DFT results

Within r²SCAN+U, the (010) surface of BaVOF4 in #43 (top layer F, then OF, from the bulk band edges) is found to have an electron affinity of 3.08 eV.

The (02-21) surface of Ba6SrZr(BO3)6 in R-3 (ending in B over O, from the bulk band edges) was studied in HSE06 hybrid DFT, where its electron affinity equals 0.04 eV.

Within r2SCAN meta-GGA, the (201) surface of monoclinic Cu2SiS3 in Cc (ending in S over Si (out of SiS), S (out of CuS) and Cu, from the bulk band edges) is found to have an electron affinity of 4.20 eV.

The (110) surface of cubic K2Sn2O3 (top layer a half-occupied layer of K2Sn2, then O, from the bulk band edges) was studied in HSE06 hybrid DFT, where its electron affinity equals 0.21 eV.